First-principles data

tetragonal Cd2ZnS2Se (#119), (100)-oriented surface, 6.1 Å slab by PBEsol+D3 → calculated band gap 1.78 eV